Crystal & Symmetry & Functional & Formation energy [eV atom⁻¹] \\
\hline
tetragonal Fe$_{8}$Co$_{2}$GaSn & I4/mmm, no. 139 & PBEsol & 0.0 \\
Ga5PN3Sb & R3m & r²SCAN & -0.2 \\